DFT results

When Sr(BF₄)(HF₂) (P2) is calculated with DFT-r2SCAN, the ρ_calc is 3.17 g/cm³, the energy relative to competing phases is 52 meV per atom and the E_coh per atom is 4.90 eV atom⁻¹.